First-principles data

Crystal & Symmetry & Method & Result \\
\hline
AgMg$_{23}$Cd$_7$GaO$_{32}$ & Cm, No. 8 & r²SCANh & calculated band gap including spin-orbit coupling 2.37 eV; mass per unit volume 4.16 g/cm^3; decomposition energy (negative if stable) 114 meV per atom \\
NiB$_{48}$As$_8$ & Cm, No. 8 & HSE06 & calculated band gap including spin-orbit coupling 2.13 eV \\